Simulation summary

[r²SCAN+rVV10 and r²SCAN] Ge8Te7Se (R3m) (remark: signs depend on the cell's orientation): piezoelectric strain coefficient (d15) = -131 pC/N, piezoelectric strain coefficient (d22) = 45.3 pC/N, piezoelectric strain coefficient (d31) = 12.9 pC/N, piezoelectric strain coefficient (d33) = -60.1 pC/N
[r²SCAN+U and HSE06] LaMgFeSnO6 (Pc) (remark: signs depend on the cell's orientation): piezoelectric strain coefficient (d31) = 0.3 pC/N, piezoelectric strain coefficient (d32) = 0.7 pC/N, piezoelectric strain coefficient (d33) = -2.5 pC/N, piezoelectric strain coefficient (d35) = -3.7 pC/N
[r²SCAN+U and HSE06] CaLaFeWO6 (P1) (remark: signs depend on the cell's orientation): piezoelectric strain coefficient (d11) = 0.9 pC/N, piezoelectric strain coefficient (d12) = -1.5 pC/N, piezoelectric strain coefficient (d13) = -0.4 pC/N, piezoelectric strain coefficient (d14) = -1.8 pC/N, piezoelectric strain coefficient (d15) = 1.6 pC/N, piezoelectric strain coefficient (d16) = -0.6 pC/N
[r²SCAN+rVV10 and r²SCAN] sulvanite-type copper tantalum telluride (remark: signs depend on the cell's orientation): piezoelectric strain coefficient (d14) = -3.7 pC/N
[r²SCAN+U and HSE06] Bi2MnGaO6 (P1) (remark: signs depend on the cell's orientation): piezoelectric strain coefficient (d21) = -13.6 pC/N, piezoelectric strain coefficient (d22) = -27.2 pC/N, piezoelectric strain coefficient (d23) = 25.4 pC/N, piezoelectric strain coefficient (d24) = -8.2 pC/N, piezoelectric strain coefficient (d25) = 5.9 pC/N, piezoelectric strain coefficient (d26) = 13.6 pC/N
[r²SCAN+U and HSE06] MgTi4O8 (P1) (remark: signs depend on the cell's orientation): piezoelectric strain coefficient (d31) = -1.4 pC/N, piezoelectric strain coefficient (d32) = 2.9 pC/N, piezoelectric strain coefficient (d33) = -1.1 pC/N, piezoelectric strain coefficient (d34) = 5.9 pC/N, piezoelectric strain coefficient (d35) = -4.0 pC/N, piezoelectric strain coefficient (d36) = -8.3 pC/N
[r²SCAN+rVV10 and r²SCAN] BaSr2CaSb2O (I4mm) (remark: signs depend on the cell's orientation): piezoelectric strain coefficient (d15) = 16.1 pC/N, piezoelectric strain coefficient (d31) = 6.8 pC/N, piezoelectric strain coefficient (d33) = -26.8 pC/N
[DFT (r2SCAN)] Li2SrGeS4 (I-42m) (remark: signs depend on the cell's orientation): piezoelectric strain coefficient (d14) = -1.9 pC/N, piezoelectric strain coefficient (d36) = -15.9 pC/N
[DFT (r2SCAN)] Cu2ZnGeTe2S2 (C2) (remark: signs depend on the cell's orientation): piezoelectric strain coefficient (d34) = -0.4 pC/N, piezoelectric strain coefficient (d36) = -1.1 pC/N
[r²SCAN+rVV10 and r²SCAN] MgIn2Te2Se2 (C2) (remark: signs depend on the cell's orientation): piezoelectric strain coefficient (d14) = 1.7 pC/N, piezoelectric strain coefficient (d16) = -9.0 pC/N, piezoelectric strain coefficient (d21) = -3.9 pC/N, piezoelectric strain coefficient (d22) = -0.5 pC/N, piezoelectric strain coefficient (d23) = 5.0 pC/N, piezoelectric strain coefficient (d25) = 1.3 pC/N
[r²SCAN+rVV10 and PBEsol+U] FeIn2TeSe3 (P1) (remark: signs depend on the cell's orientation): piezoelectric strain coefficient (d21) = -0.1 pC/N, piezoelectric strain coefficient (d22) = -0.3 pC/N, piezoelectric strain coefficient (d23) = 1.2 pC/N, piezoelectric strain coefficient (d24) = 3.4 pC/N, piezoelectric strain coefficient (d25) = 3.8 pC/N, piezoelectric strain coefficient (d26) = -0.7 pC/N
[r²SCAN+rVV10 and r²SCAN] Sr2MgBi2 (Cmc21) (remark: signs depend on the cell's orientation): piezoelectric strain coefficient (d15) = -1.0 pC/N, piezoelectric strain coefficient (d24) = -12.1 pC/N, piezoelectric strain coefficient (d31) = -4.0 pC/N, piezoelectric strain coefficient (d32) = -20.1 pC/N, piezoelectric strain coefficient (d33) = 36.3 pC/N
[r²SCAN+U and HSE06] MgFe3Cr8O16 (P-4m2) (remark: signs depend on the cell's orientation): piezoelectric strain coefficient (d15) = -1.4 pC/N, piezoelectric strain coefficient (d31) = 0.1 pC/N
[DFT (r2SCAN)] Ca4GeS5 (I4) (remark: signs depend on the cell's orientation): piezoelectric strain coefficient (d14) = 16.5 pC/N, piezoelectric strain coefficient (d15) = -41.6 pC/N, piezoelectric strain coefficient (d31) = -1.3 pC/N, piezoelectric strain coefficient (d33) = -0.5 pC/N
[DFT (r2SCAN)] ZnBeSe2 (Cm) (remark: signs depend on the cell's orientation): piezoelectric strain coefficient (d31) = -0.4 pC/N, piezoelectric strain coefficient (d32) = 0.7 pC/N, piezoelectric strain coefficient (d33) = -0.3 pC/N, piezoelectric strain coefficient (d35) = 0.8 pC/N
[r²SCAN+rVV10 and r²SCAN] AgInTeSe (Cc) (remark: signs depend on the cell's orientation): piezoelectric strain coefficient (d11) = -1.2 pC/N, piezoelectric strain coefficient (d12) = 1.2 pC/N, piezoelectric strain coefficient (d13) = 0.5 pC/N, piezoelectric strain coefficient (d15) = -10.3 pC/N, piezoelectric strain coefficient (d24) = 10.2 pC/N, piezoelectric strain coefficient (d26) = 3.5 pC/N